First-principles data

La2 O6 Sr1 Zr1 (R3), N substitutional on O (next to 1 Zr), dopant: N, 16.7% by DFT (r2SCAN) → M_tot per cell 1 μB, maximum local spin moment 0.728 μB
chalcopyrite AgAlS2, neutral Al vacancy defect, supercell of 40 atoms by DFT (r2SCAN) (remark: doubtful: the moment doesn't fit the electron count, so bands are partly filled on this k-mesh) → M_tot per cell 0.787 μB, maximum local spin moment 0.072 μB
Mg2 Se3 Te1 Zn2 (Cm), Sb substitutional on Se (next to 1 Mg and 3 Zn), substituted fraction x = 1/12 by DFT (r2SCAN) → M_tot per cell 1 μB, maximum local spin moment 0.263 μB
m-ZrO2, Bi substitutional on Zr, substituted fraction x = 1/16 by DFT (r2SCAN) → M_tot per cell 1 μB, maximum local spin moment 0.159 μB
ordered Ga0.4Al0.6N (R3m), neutral interstitial N, supercell of 40 atoms by N12 → M_tot per cell 1 μB, maximum local spin moment 0.509 μB
Co6 Ge5 Mn6 W1 (P-62m), dopants on mutually distant sites by HISS (remark: doubtful: the cell, or its vacuum, may be too small for this result) → M_tot per cell 54.52 μB
hexagonal perovskite Ba5Ta4O15, Re substitutional on Ta (3-fold site), substituted fraction x = 1/4 by PBE0 → M_tot per cell 2 μB, maximum local spin moment 1.507 μB
trirutile-type NiTa2O6, Ti substitutional on Ni, substituted fraction x = 1/4 by r2SCAN+rVV10 → M_tot per cell 6 μB, maximum local spin moment 1.549 μB
Mg3 Pb4 S3 Se4 (Cm), Sb substitutional on Se (site 4 of 4), substituted fraction x = 1/12 by DFT-LDA (remark: doubtful: the moment doesn't fit the electron count, so bands are partly filled on this k-mesh) → M_tot per cell 0.538 μB, maximum local spin moment 0.197 μB
tetragonal GeS2 (I-42d), neutral H interstitial, 30-atom cell by DFT (PBEsol) → M_tot per cell 1 μB, maximum local spin moment 0.096 μB
Ba2 O5 W1 (Pnma), Sn substitutional on W, substituted fraction x = 1/4 by DFT (PBEsol) → M_tot per cell 2 μB, maximum local spin moment 0.346 μB
Al1 K1 O4 Si1 (I-4), Pb substitutional on Al, substituted fraction x = 1/4 by DFT (r2SCAN) → M_tot per cell 1 μB, maximum local spin moment 0.194 μB
Gd1 O2 (C2/m), N substitutional on O (4-fold site), substituted fraction x = 1/16 by DFT (r2SCAN) (remark: doubtful: the run may have ended in a false, metastable or unconverged electronic or spin state) → M_tot per cell 57 μB
Ga8 S2 Se3 Te3 (Cm), neutral Ga vacancy defect (site 5 of 8), supercell of 32 atoms by DFT-LDA (remark: doubtful) → M_tot per cell 0.000 μB, maximum local spin moment 0.000 μB
ordered Rb0.8K0.2F (Immm), neutral F vacancy defect (site 2 of 3), supercell of 30 atoms by r2SCAN+D3(BJ)-ATM → M_tot per cell 1 μB, maximum local spin moment 0.021 μB
UMnO4 (Imma), neutral Mn vacancy, 24-atom cell by PBE0 → M_tot per cell 13 μB, maximum local spin moment 4.073 μB